Task: estimate the DFT (r2SCAN) result for inverse perovskite Sr3SnO (-3% (001) biaxial strain).
Answer: energy relative to the unstrained cell 18.45 meV/atom and mean in-plane stress, positive in tension -3.808 GPa

Q: What does MACE-MPA-0 (machine-learned potential) give for K2NiF4-type La2NiO4 (sheared by +5.4% between the [100] and [001] axes) (remark: not the ground state)?
A: The energy relative to the unstrained cell is 8.998 meV/atom and the shear stress is 3.910 GPa.